Simulation summary

[HSE06 ΔSCF on r2SCAN geometries] amorphous multicomponent oxide with In, Ga and Zn cations in a mole ratio of 3:2:1, Ga atom (neighbours O at 1.86, 1.89, 1.91 and 2.04 Å; H at 1.81 Å; nearest metal In at 3.04 Å; 1.81 Å from the defect) at interstitial H (charge -1; as H on metal; nearest metals Ga at 1.8 Å, In at 2.0 Å, Zn at 2.4 Å, In at 2.5 Å and Ga at 2.8 Å) (remark: not checked against measurements; a learned potential made the glass; usually not the lowest form at this charge; includes a lasting rearrangement of the glass; without the cell's charged background, about 0.2 eV higher per unit of positive charge): core-electron binding energy shift ΔCEBE of Ga 2p from the Ga mean in the defect-free film = -0.24 eV
[dielectric-dependent range-separated hybrid r2SCAN] W substituting for B in free-standing single-layer h-BN: ground-state charge for electron chemical potential at midgap = 0.00 e, upper end of the range of stable charges = 1 e, lowest accessible stable charge state q = -1 e
[transition-state theory on HSE06-D3(BJ)//r2SCAN+rVV10] clean Ge(001) 2×1, reaction GeH4(g) → GeH3* + H* (dissociative adsorption) at the two atoms of one dimer (bare Ge and bare Ge), in-plane supercell area 2.56 nm² (remark: r2SCAN+rVV10 missed its lab check on barriers): log rate (base 10, s⁻¹ per free site) with the gas at 1 Torr as the initial state, at 300 °C = 0.8, log rate (base 10, s⁻¹ per free site) with the gas at 1 Torr as the initial state, at 400 °C = 1.2, log rate (base 10, s⁻¹ per free site) with the gas at 1 Torr as the initial state, at 500 °C = 1.5, base-10 logarithm of the rate constant (s⁻¹) at 300 °C, with the adsorbed state as the initial state = 6.4, base-10 logarithm of the rate constant (s⁻¹) at 400 °C, with the adsorbed state as the initial state = 7.3, base-10 logarithm of the rate constant (s⁻¹) at 500 °C, with the adsorbed state as the initial state = 7.9
[rev-vdW-DF2] SiH3SiH2SiH2 adsorbed on Si-terminated ZrSi2(021) (axes c < a < b): q_ads (Bader) = -0.25 e, work function shift on adsorption at 1 adsorbate per 0.92 nm² = -0.45 eV, highest-frequency harmonic mode of the adsorbate = 2164 1/cm
[GGA-PBEsol] Σ = 9 (114) symmetric tilt boundary about [1-10] in bcc tungsten decorated with interstitial carbon, one C atom per 0.21 nm² of GB area, tension normal to the GB at 0 K, lateral lattice parameters fixed, 34-site bicrystal, minimum width 4.5 Å, GB spacing 13 Å (remark: not checked against measurements; usually a few % past an instability): ideal tensile strength (ITS, max. normal stress) = 42.8 GPa
[r2SCAN ΔSCF on r2SCAN+rVV10 geometries] clean β-Si3N4(0001) slab, O atom (bonded to H and C; donating an H bond to O) of intact adsorbed acetylacetone (enol), θ = 0.67 nm⁻² (remark: not checked against measurements; the surface is metastable, as it has a lower form; at best metastable, as a reacted form is lower; less sure, as electrons probably drifted into a level that the hole pulls down): core-level O 1s binding-energy shift (relative to O bonded to H and C in gaseous Hacac) = 1.08 eV, final-state (screening) part of the O 1s shift (relative to O bonded to H and C in gaseous Hacac) = -1.39 eV
[ωB97M-V//ωB97X-D3(BJ)] gaseous IrClBr3, name: tribromochloroiridium (remark: not checked against measurements; a ground state's spin is unsure): IE_ad = 9.02 eV, adiabatic electron affinity E_ea = 4.64 eV
[ωB97M-V//r2SCAN+rVV10] amorphous HfO2 with 6.7 OH per nm², full inhibitor layer of (diethylamino)trimethylsilane (bound by SiMe3(NEt2) + H* → SiC3H9* + C4H11N), 1.19 nm² cell, 2.5 molecules per nm² (remark: r2SCAN+rVV10 missed its lab check on layers' densities and losses; one patch of a glass that a learned potential made): mean energy of reaction per molecule = -1.00 eV, re-adsorption reaction energy of the least strongly bound molecule = -0.83 eV
[r2SCAN+rVV10//rev-vdW-DF2] HI* on Si-terminated TiSi(210) (cell axes b < c < a) (remark: the same calculation in rev-vdW-DF2 missed its lab check): E_ads (negative if bound) = -0.69 eV
[rev-vdW-DF2] SiCl* on Ru/Si-terminated RuSi(110) (CsCl-type), slab cell with a surface area of 0.97 nm² (remark: not checked against measurements; at best metastable in rev-vdW-DF2): adlayer energy of formation normalized per adsorbate, 8.2 adsorbates per nm², reference gases SiH4, HCl and H2 = -1.36 eV
[transition-state theory on rev-vdW-DF2//r2SCAN+rVV10] bare TiN(100), bis(ethylbenzene)molybdenum adsorbed on a full inhibitor layer of acetylacetone (enol) (bound by Hacac → C5H7O2* + ½ H2; 3.4 per nm²), 1.78 nm² cell (remark: not checked against measurements; with estimated vibrations): decadic logarithm of the molecular desorption rate constant in s⁻¹ at 150 °C = 12.8
[r2SCAN + Boltzmann transport with a constant mean free path] Y4PtGa12 in Im-3m, relaxed using the r2SCAN functional (remark: this method missed its lab check; the bands' parts of the mean Hall coefficient nearly cancel, so unequal scattering could change even its sign): low-field Hall coefficient R_0 at T = 295 K = 4.38 ×10⁻¹⁰ m³/C
[HSE06 at r2SCAN's lattice] 4H-silicon carbide, interstitial H atom neighboring an interstitial O atom (H_i–O_i), 4H polytype, charge -1, Cs symmetry, local vibrational mode: the 3rd highest of 4 (remark: the structure may be metastable in r2SCAN): wave number within the harmonic approximation = 1348 1/cm
[r2SCAN with HSE06 band edges] cubic ceria, Ba-on-Ce substitution (Ba_Ce) (remark: r2SCAN misplaces the host's 4f levels; the host's gap may be too narrow; the carriers probably lie mostly on the host's atoms): (2+/0) transition level above the valence band = 0.93 eV, (2+/0) transition level below the conduction band = 2.70 eV, (0/2-) transition level above the valence band = 1.10 eV, (0/2-) transition level below the conduction band = 2.53 eV
[HSE06 on r2SCAN geometries] amorphous multicomponent oxide with In, Ga and Zn cations in a mole ratio of 4:2:3, Zn atom (bonded to 4 O at 1.89 to 2.03 Å), defect-free, melt-quenched sample 3 (remark: such values missed their lab check; a learned potential made the glass): electric quadrupole interaction constant C_Q(⁶⁷Zn) = 16.0 MHz
[HSE] ZrSiO4 in I41/amd, vacancy of Zr, charge +1, spin 1/2, about C1 symmetry (remark: the state is in doubt): total spin-up minus spin-down population of the O atoms = 1.01 electrons, total spin-up minus spin-down population of the Si atoms = -0.01 electrons, total spin-up minus spin-down population of the Zr atoms = -0.01 electrons
[r2SCAN+rVV10] SiH2(NHtBu)2 adsorbed on bare Ir(111), coverage 0.63 per nm², reacted: split into SiC8H20N2 (on Ir) and 2 × H (on Ir), 2 Si-H bonds opened (remark: this method missed its lab check; other products may be lower): adsorption energy with surface reaction, referenced to the gas-phase molecule (exothermic negative) = -4.52 eV
[transition-state theory on PBE0-D3(BJ)] gas-phase reaction SiMeCl3 + H2O → SiCl3(OH) + CH4 (remark: not checked against measurements; the barrier from the reactants' complex may be much higher): log10 of the reaction frequency per molecule (s⁻¹) in 100 Pa of co-reactant at 200 °C = -17.3, log10 of the reaction frequency per molecule (s⁻¹) in 100 Pa of co-reactant at 300 °C = -13.9, log10 of the reaction frequency per molecule (s⁻¹) in 100 Pa of co-reactant at 400 °C = -11.4
[ωB97X-D3(BJ)] pre-reaction complex for the gas-phase abstraction reaction AlCl3 + SiH3 → AlCl2 + SiH3Cl, doublet spin state: molar entropy at 298 K and 1 bar referenced to the isolated reactants = -129.3 J/(mol K), internuclear distance R(Al–Si) of the additional bond between the two reactant fragments = 2.70 angstrom, order of the additional aluminum-silicon bond between the two reacting species from Mayer analysis = 0.39, Hirshfeld partial charge summed over the first reactant's atoms = -0.19 e, sum of atomic spin populations over the first reactant = 0.37
[HSE06-D3(BJ)//r2SCAN+rVV10] clean Si(001)-(2×1) whose top two atomic layers are Ge, reaction Ge2H6(g) → GeH3* + GeH3* (dissociative adsorption; the two halves go to facing atoms of two dimer rows) at whichever two nearby dimer atoms give the lowest path (bare Ge and bare Ge), in-plane supercell area 2.36 nm² (remark: r2SCAN+rVV10 missed its lab check on barriers): activation energy from the adsorbed state = 0.63 eV, transition state energy with respect to the isolated reactants = -0.17 eV, reverse activation barrier E_a(rev) = 1.41 eV, overall reaction barrier, maximum energy rise from any state to a subsequent state = 0.63 eV
[HSE] α-gallium nitride, Ga vacancy neighboring an interstitial H atom (V_Ga–H_i), total magnetization (μB): 1 for q = -1, 0 for q = -2 (remark: such barriers missed their lab check, and real ones can be far lower): classical barrier for electron capture at charge state -1 (configuration-coordinate diagram) = 0.24 eV, non-radiative electron-capture barrier by Marcus theory, starting from charge state -1 = 0.31 eV, ΔE_b for h⁺ capture (Marcus), initial charge state -2 = 0.53 eV
[r2SCAN+SOC] HfB12 in Fm-3m, r2SCAN structure: ⟨v_F⟩ = 12.1 ×10⁵ m/s
[ωB97M-V/SMD//B3LYP-D4 with 12 explicit outer waters plus a DLPNO-CCSD(T) correction found without them] aqueous equilibrium [Ti(H2O)7]⁴⁺ + Cl⁻ ⇌ [TiCl(H2O)5]³⁺ + 2 H2O (remark: the same calculation in ωB97M-V/SMD missed its lab check; the method's mean absolute error on like measurements is 2.3 log units): base-10 logarithm of the binding constant K at 25 °C = 14.6
[HSE06 on r2SCAN geometries] amorphous InGaZnO4 of low density (5.53 g/cm³), Zn atom (bonded to 4 O; 2.56 Å from the defect) at an O vacancy holding two H (charge 0; as two H on metals; the missing O was bonded to 1 Ga and 2 Zn; nearest metals Zn at 1.7 Å, Ga at 2.2 Å, Zn at 2.6 Å, Zn at 3.3 Å and Ga at 3.7 Å) (remark: such values missed their lab check; a learned potential made the glass; includes a lasting rearrangement of the glass): electric quadrupole interaction constant C_Q(⁶⁷Zn) = -32.4 MHz
[LAK] Chevrel phase InMo6Se8 in R-3, relaxed using the r2SCAN functional: ⟨v_F⟩ = 1.77 ×10⁵ m/s
[r²SCAN] Ru at the Cu(111)/TiN(111) coincidence interface with N-terminated TiN, solute coverage 1 atom per 0.66 nm², 4:3 coincidence cell, 30° rotation, TiN strained -2.4% and -2.4% (remark: not checked against measurements; an idealized interface, with no sites tried inside the TiN; the two sides sheared, so it depends on the coverage): minimum segregation energy over all sites, relative to a substitutional site in bulk Cu (negative if bound) = -0.08 eV
[PBEsol + a wind-force scattering model] zirconium trialuminide (Al3Zr) in I4/mmm, vacancy-mediated Al self-diffusion jump, Al(4d) → Al(4e), d = 2.93 Å, Δr = (-0.5, 0, 0.12) in fractional coordinates, D0_23 (remark: the same calculation in r2SCAN missed its lab check; the scattering model may not suit this case; its sign is often wrong in transition metals): electron-wind coefficient K = Z*_wind ρ for current along the jump (negative for a push along the electron flow) = -65 μΩ·cm
[r2SCAN+rVV10] otherwise adsorbate-free Si(001)-(2×1), reaction PH2* → PH* + H* (decomposition of an adsorbed fragment; the group's H moves to a surface Si atom that is two bonds from its site, and its P atom bonds to a surface Si atom that is two bonds from its site) at the two atoms of one dimer (Si-PH2 and Si-H), in-plane supercell area 2.36 nm² (remark: a bare dimer is flat rather than buckled in some state; its electronic state is in doubt): ΔZPE of reaction = 0.00 eV
[CCSD(T)//ωB97X-D3(BJ)] the gas-phase dissociative electron attachment e⁻ + Si(O)H(OH) → SiO(OH)⁻ + H (remark: not checked against measurements): thermodynamic threshold energy at 0 K = 1.16 eV
[harmonic transition-state theory on optB88-vdW//rev-vdW-DF2] C2H4* → CH2CH* + H* on the Mo/N-terminated β-Mo2N(001) surface (remark: the same calculation in rev-vdW-DF2 missed its lab check on barriers): decadic logarithm of the forward rate coefficient in s⁻¹ at 200 °C = 7.8, decadic logarithm of the forward rate coefficient in s⁻¹ at 300 °C = 8.7, decadic logarithm of the forward rate coefficient in s⁻¹ at 400 °C = 9.4, 300 °C reverse rate constant per site at unit coverages, log10(k/s⁻¹) = 7.6, log10 of the reactive uptake coefficient per gas-surface collision at T = 300 °C = 0.0
[ωB97M-V//ωB97X-D3(BJ)] gas-phase dissociation GePhCl3⁺ → GeCl3 + Ph⁺ (remark: not checked against measurements): ΔE of dissociation at 0 K = 2.39 eV
[optB88-vdW//rev-vdW-DF2] AlCl4(ads) → AlCl3(ads) + Cl(ads) on Al-terminated θ-phase CuAl2(001) (remark: this method puts whole depositions too far uphill): reaction energy at infinite separation of the adsorbed species = -0.09 eV